PBEsol on rescaled r2SCAN geometries gives a free-standing (0001) slab, 2.9 nm thick, of Re (space group No. 194) (13 atomic layers, 300 K, current along [11-20]) (remark: not checked against measurements; a lower magnetic state may have been missed) a ballistic electrical conductance per unit transverse length of 42.3 G₀/nm, a ballistic conductance per unit area of 1.13 ×10¹⁵ S/m², a Sharvin conductance per unit area relative to the bulk value of 0.982 and a fraction of bulk conductivity at the same constant scattering time of 0.959.
BEEF-vdW on rescaled rev-vdW-DF2 geometries gives in-diffusion of F at Si/Ti-terminated C54-TiSi$_{2}$(131) (axes a < b < c, the most weakly bound atom of an adsorbed layer of 5.4 F atoms/nm² (4 per cell), with the others left on the surface, from its most stable site on the surface to that up to 2.15 Å deep) (remark: not checked against measurements; the saddle leads to a state with a displaced host atom) an overall ΔE‡ (no ZPE correction) of 2.65 eV.
PBEsol ΔSCF on r2SCAN+rVV10 geometries gives a B atom (bonded to 3 H, and to 3 Mo of the surface) of intact adsorbed BH3 on pristine molybdenum (110) substrate (coverage 0.89 per nm²) (remark: not checked against measurements) a shift in B 1s core ionisation energy (binding energy plus adsorbate-free surface work function) relative to boron attached to 3 H in BH$_{3}$ gas of -4.82 eV.
r2SCAN gives a Ga atom (bonded to 5 O; 3.85 Å from the defect) at an O vacancy holding one H (charge +1; as H on metal; the missing O was bonded to 1 Ga and 3 Zn; nearest metals Zn at 2.0 Å, Zn at 2.2 Å, Ga at 2.3 Å, Zn at 2.7 Å and Zn at 3.3 Å) in In-Ga-Zn oxide (amorphous, 2:1:2 metal atomic ratio) (remark: not checked against measurements; a learned potential made the glass; without the cell's charged background, about 0.2 eV higher per unit of positive charge; with the core hole its sign may differ) a Ga 1s BE shift (initial state only) vs. mean Ga BE of the defect-free film of -0.13 eV and an initial-state Ga 1s core-level binding energy shift relative to the same atom in the defect-free structure of 0.05 eV.
r2SCAN+rVV10 predicts that Pca2₁ Hf$_{0.5}$Zr$_{0.5}$O$_{2}$ with 12.5% La on cation sites, compensated by vacancies on 3.12% of O sites (clamped to the polar phase's (001) plane at +2% biaxial strain, in its own lowest orientation, one quasi-random Hf14Zr14La4O62 cell) (remark: not checked against measurements; the polar phase is strongly distorted; the best-oriented polar phase is strongly distorted) has an energy relative to the polar orthorhombic Pca2_1 film of -12.1 meV per formula unit.
r2SCAN predicts that yttrium interstitial in amorphous Ti$_{35}$Al$_{15}$N$_{50}$ (relaxed from the largest voids, mean over sites) (remark: a learned potential made the glass) has an electrons lost by Y at the lowest-barrier hop's transition state (Bader analysis) of 1.92 e, a V$_{B}$(Y) at the TS of the lowest-E$_{a}$ hop of 13.5 Å3, a magnetic moment on Y at the transition state for the lowest-energy-barrier hop of 0 μB and a first-neighbor distance of Y at the saddle of the hop with the lowest activation energy of 2.19 Å.
rev-vdW-DF2 gives an ordered monolayer of the alcohol C8H18O (R-OH → RO* + H*, R = octyl, H* on a surface anion) on pristine (100) face of MgO (4.55 molecules per nm², 2 per cell) (remark: protons moved, so the layer isn't quite the equation's product) a no. of gauche bonds in tails of 0 per cell, a number of adsorbate–surface bonds averaged over the molecules of 1 per molecule and an average distance from the adsorbate's O to the surface Mg atoms it is bonded to of 2.08 Å.
r2SCAN molecular dynamics gives the recoil ejection of GeCl from the surface of Ge(100)-(2×1), with one Cl on each dimer atom (kick 25° from the outward normal at a random open azimuth to the group GeCl as a whole, which has 3 Ge-Ge bonds to the surface and whose Ge lies 2.03 Å below the highest atom, 1.28 nm² cell at 0 K, one trajectory after a recoil of 6.356 eV, the departing fragment being the kicked atoms with any ligands that hung on them, less any that have broken away) a restoring force acting on the outgoing fragment, t = 18.79 fs of 2.70 eV/Å, a restoring force acting on the outgoing fragment, t = 36.4 fs of 3.05 eV/Å, a restoring force acting on the outgoing fragment, t = 61.09 fs of 1.06 eV/Å, a restoring force acting on the outgoing fragment, t = 91.37 fs of 0.69 eV/Å, a restoring force acting on the outgoing fragment, t = 122.53 fs of 0.61 eV/Å and a restoring force acting on the outgoing fragment, t = 158.26 fs of 0.77 eV/Å.
DD-r2SCAN gives a complex of a Mg-for-Al substitution and a Zr-for-Al substitution in sapphire (Al$_{2}$O$_{3}$) (in its lowest form at each charge) (remark: the supercell may bias an open shell's anisotropy; not checked against measurements) a strain derivative of the defect formation energy, dE_f/dε, for biaxial tension in the (001) plane, q = -1, E$_{F}$ at the VBM of -574 meV/%, a strain derivative of the defect formation energy for uniaxial stress along [100] (tensile strain positive), charge state -1, E$_{F}$ at the VBM, minimum over defect orientations of -220 meV/% and a strain coefficient of the formation energy (tension positive) for uniaxial loading along [100] with free lateral relaxation, most positive over orientations, charge -1, Fermi level at E$_{V}$ of -189 meV/%.
r2SCAN with a full core hole gives an O atom (neighbours Ga at 2.01 Å (which has 5 O), Ga at 2.03 Å (5 O), In at 2.10 Å (5 O), In at 2.39 Å (6 O)) in In-Ga-Zn oxide (amorphous, 2:3:1 metal atomic ratio) (defect-free, quenched sample 8, 1 eV broadening, energy scale calibrated to ZnO's measured peak) (remark: such values missed their lab check; a learned potential made the glass) a X-ray absorption onset E$_{onset}$ at the O K edge (0.25 Mb criterion) of 532.02 eV, an absorption-weighted mean photon energy ⟨E⟩ at the O K edge from 528 to 548 eV of 538.41 eV, a photon energy of the 1st of 4 absorption maxima at the oxygen K edge of 534.1 eV, an absorption peak position E$_{peak}$ at the O K edge (peak 2 of 4) of 536.6 eV, an E$_{peak}$ (O K-edge absorption, peak 3 of 4) of 540.0 eV and an O K-edge NEXAFS peak position (4th of 4) of 545.8 eV.
r2SCAN+rVV10 gives the etch step HF(g) → F (on 1 Ge) + H (on 1 O) (HF splitting its H-F bond, starting over Ge and O) on bare rutile GeO2(110) (1.07 nm² cell) (remark: not checked against measurements; sensitive to the slab's thickness) an energy of reaction (infinitely separated reactants to product) of -1.96 eV.
r2SCAN+rVV10 predicts that the reaction Ca-O + H2 → Ca-H + H-O of one molecule with one Ca-O bond in non-crystalline CaMgSi$_{2}$O$_{6}$ (mean over 3 typical bonds) (remark: barely checked against measurements; a learned potential made the glass; probably about 0.2 eV too low, to judge by coupled cluster on molecules; the search is unsure in glasses with a metal; many such bonds gave no path; at some sites the attacked bond doesn't fully break; at some sites it includes a lasting rearrangement of the glass) has an E(TS) − E(free molecule) − E(empty glass) of 2.43 eV.
PBEsol on r2SCAN+rVV10 geometries predicts that a freestanding rutile-type SnO$_{2}$ (P42/mnm) nanosheet with (001) faces and a thickness of 10 cation layers (with 1 HF taken up on each face per 23 Å² cell) (remark: not checked against measurements; sensitive to the arrangement of H) has an abs. face-to-face vacuum-level offset of 0.06 eV.
LAK on r2SCAN geometries predicts that an O atom (bonded to 2 Ga and 1 Zn; 3.15 Å from the defect) at an O vacancy with one H 3.5 Å away (charge -1; as H on metal; the missing O was bonded to 1 In and 3 Zn; the metals nearest to the vacant site are In at 1.6 Å, In at 1.8 Å, Zn at 2.0 Å, Zn at 3.6 Å and In at 3.9 Å) in amorphous InGaZnO4 (cooled at 270 K/ps) (remark: such values missed their lab check; a learned potential made the glass; metals trap two of the electrons, and in HSE06 such forms are almost never as stable as charge +1; includes a lasting rearrangement of the glass) has a ¹⁷O C_Q of 5.20 MHz.
ωB97X-D3(BJ) gives the gas-phase silylation MoHCp(CO)3 + Si2H6 → Mo(SiH3)Cp(CO)3 + SiH4 an activation entropy at 298 K and 1 bar relative to the separated reactants on the singlet surface of -177.5 J/(mol K) and a ZPE contribution to ΔH‡ relative to the separated reactants on the singlet surface of 4.8 kJ/mol.
PBEsol predicts that the band of the Ge-H stretch of GeH2 bonded to C and Si (the higher in wavenumber of 2 such; one mode per cell) at the reacting site after the step GeH3CH3(g) → GeH2CH3* + H* (at the two atoms of one dimer (bare Si and bare Si)) on clean Si(001)-2×1 (2.4 nm² cell) (remark: the product may have lower forms) has a vibrational frequency in the harmonic approximation of 2067 cm⁻¹.
r2SCAN+rVV10 on r2SCAN geometries gives tin interstitial in amorphous LaAlO$_{3}$ (Fermi level at mid-gap) (remark: not checked against measurements; a learned potential made the glass) a lowest-energy charge state of 2 e.
r2SCAN on r2SCAN+rVV10 geometries gives an N atom (bonded to N) of intact adsorbed N2O on amorphous HfO2 with 6.7 F per nm² (coverage 0.84 per nm²) (remark: one small patch, and a learned potential made the glass; the surface is metastable, as it has a lower form; less sure, as electrons probably drifted into a level that the hole pulls down) a Q$_{Bader}$ of N (final state, incl. core-hole charge) of -0.21 e and an adsorbate Bader electron gain in the core-hole state (overstates charge transfer) of 0.34.
r2SCAN+rVV10 gives a (10$\bar{1}$0)-cut slab of B4 (wurtzite, P63mc) ZnO with 6 cationic layers and vacuum on both sides (2×1 cell, bare, doped with 1 Ca for Zn per 34 Å² cell, dopants in the outermost cation layer) (remark: not checked against measurements) a solution energy (taking up rock-salt CaO and giving off wurtzite ZnO) of 0.084 eV per Ca and a change in the vacuum level difference across the slab relative to the undoped slab (surface closer to the dopants minus surface farther away) of -2.03 eV.
HSE06 gives B on Ga's site next to Ca on Ga's site in wurtzite GaN (space group P63mc) (net spin 1 μB at charge 0 and 0 μB at charge -1) (remark: such values missed their lab check) a lattice relaxation energy in charge state 0, starting from the relaxed structure of charge state -1 of 0.70 eV, a S (q = 0, from the q = -1 geometry) of 19, a 1D effective phonon energy ħΩ, charge 0, 0/-1 CCD of 32 meV, a lattice relaxation energy in charge state -1, starting from the relaxed structure of charge state 0 of 0.76 eV, a S (q = -1, from the q = 0 geometry) of 21 and a 1D effective phonon energy ħΩ, charge -1, 0/-1 CCD of 33 meV.
HSE06 on r2SCAN geometries gives an O atom (bonded to 2 In and 2 Ga; 3.10 Å from the defect) at interstitial H (charge -1; as a hydroxyl; nearest metals Ga at 2.4 Å, Ga at 2.4 Å, Ga at 2.5 Å, In at 2.6 Å and Ga at 3.1 Å) in amorphous In-Ga oxide (In:Ga = 1:2) (remark: such values missed their lab check; a learned potential made the glass; metals trap two of the electrons, and in HSE06 such forms are almost never as stable as charge +1; includes a lasting rearrangement of the glass; the sign means little, as η is near 1) a ¹⁷O C_Q of -3.57 MHz.
r2SCAN-D4//ωB97X-D3(BJ) predicts that the reactant adduct in the vapor-phase ligand-exchange step GaF$_{3}$ + SiH(CH$_{3}$)$_{3}$ → GaHF$_{2}$ + SiF(CH$_{3}$)$_{3}$ (singlet) (remark: not checked against measurements) has an enthalpy relative to the separated reactants at 298 K of -76.8 kJ/mol.
r2SCAN+rVV10//rev-vdW-DF2 gives the Langmuir–Hinshelwood step ZrCpCl3* + AlCl3* → ZrCpCl2* + AlCl4* on D0_23-type ZrAl3(110) with Al termination (remark: the same calculation in rev-vdW-DF2 missed its lab check; further bonds break past the saddle) an activation energy relative to the separately adsorbed reactants of 0.51 eV.
r2SCAN on HSE06 geometries predicts that a Fe-for-La substitution in hexagonal La$_{2}$O$_{3}$ (charge 0, spin 5/2, about C3v symmetry) has a combined contribution of all iron atoms to the net spin magnetisation of 4.06 electrons, a combined contribution of all lanthanum atoms to the net spin magnetisation of 0.04 electrons and a combined contribution of all oxygen atoms to the net spin magnetisation of 0.89 electrons.
rev-vdW-DF2 gives a 2-atom Mg cluster on monolayer 1T-HfS2 (unreacted with the surface) (remark: the same calculation in r2SCAN+rVV10 missed its lab check) a flat-lying to heaped or upright conversion energy of 0.34 eV.
LDA gives wurtzite-type AlN with yttrium substituted on 8.33% of the cation sites ((0001) film at +2% biaxial strain, one quasi-random Al44Y4N48 cell, uniform polarization reversal through the layered hexagonal structure) a switched charge density along c divided by two (P$_{s}$) of 116.8 μC/cm².
HSE06 predicts that O_As near the Al$_{2}$O$_{3}$/As-terminated In$_{0.5}$Ga$_{0.5}$As(001) interface (4.4 Å into the In0.5Ga0.5As from interface 1, the upper As-terminated (001) face of In0.5Ga0.5As against Al2O3, at a site bonded to 2 Ga + 2 In) (remark: one site in one model; includes a wider rearrangement of the stack; this method missed its lab check) has a +1/-1 trap level above the In$_{0.5}$Ga$_{0.5}$As valence band edge of 0.45 eV, a thermodynamic transition level (+1/-1), energy below the conduction band edge of In$_{0.5}$Ga$_{0.5}$As of 0.07 eV, a +1/-1 trap level above the valence band edge of amorphous Al$_{2}$O$_{3}$ of 4.52 eV and a conduction band minimum of amorphous Al$_{2}$O$_{3}$ minus the (+1/-1) charge transition level of 0.92 eV.
LAK ΔSCF on r2SCAN geometries predicts that a Ga atom (neighbours O at 1.84, 1.87, 1.89, 1.99 and 2.16 Å; nearest metal Ga at 2.86 Å) in amorphous oxide of In and Ga in the atomic ratio 2:1 (defect-free, quenched sample 6) (remark: not checked against measurements; a learned potential made the glass) has a ΔBE(Ga 2p) relative to the Ga mean in the defect-free film of 0.06 eV.
r2SCAN+rVV10 on rescaled rev-vdW-DF2 geometries predicts that subsurface B interstitial at the Si-terminated (112) surface of tetragonal WSi$_{2}$ (1.2 B atoms/nm², most stable site 2.15 to 4.3 Å deep) (remark: the same calculation in rev-vdW-DF2 missed its lab check on pure metals; reference state: metastable, as a structure with a displaced host atom lies lower) has an energy relative to adsorbed B of -0.36 eV.
ωB97M-V//ωB97X-D3(BJ) predicts that the gas-phase dissociative electron attachment e⁻ + RuH(hfac)(CO)2 → RuH(CO)2⁻ + hfac (hfac: hexafluoroacetylacetonato) (remark: not checked against measurements) has a thermochemical threshold at 0 K of 3.15 eV.
HSE06 predicts that a complex of a N-for-As substitution and a Zn-for-Ga substitution in zinc-blende GaAs (in its lowest form at each charge) has a ΔV$_{rel}$ (q = -1, E$_{F}$ = E$_{V}$) of -30.3 Å3, a relaxation volume for q = -1, E$_{F}$ at the CBM of -49.2 Å3, a strain derivative of the defect formation energy, dE_f/dε, for biaxial tension in the (001) plane, q = -1, E$_{F}$ at the VBM of 157 meV/%, a strain derivative of the defect formation energy for uniaxial stress along [110] (tensile strain positive), charge state -1, E$_{F}$ at the VBM, minimum over defect orientations of 72 meV/% and a strain coefficient of the formation energy (tension positive) for uniaxial loading along [110] with free lateral relaxation, most positive over orientations, charge -1, Fermi level at E$_{V}$ of 82 meV/%.
r2SCAN+rVV10 predicts that one triplet O2 molecule in non-crystalline Zr$_{2}$Al$_{2}$O$_{7}$ (at one cell's bottleneck, in a ring of 3 Al, 3 Zr and 6 O atoms, centred 0.66 Å from the nearest atom of the undisturbed glass, closest contact O to Zr 2.18 Å, at the transition state) (remark: a learned potential made the glass; bonds of the glass change; the search can miss sites where the gas takes an electron or reacts; for the intact gas, which may also react with the glass) has a largest harmonic wavenumber of the guest species with the host immobilized of 1270 cm⁻¹, a harmonic vibrational frequency of the guest's 2nd highest mode with the glass atoms frozen of 500 cm⁻¹, a rigid-host harmonic frequency ω of guest mode 3 (in descending order of frequency) of 270 cm⁻¹, a 4th highest harmonic normal-mode frequency of the gas species with the glass network fixed of 180 cm⁻¹ and a 5th highest harmonic normal-mode frequency of the gas species with the glass network fixed of 160 cm⁻¹.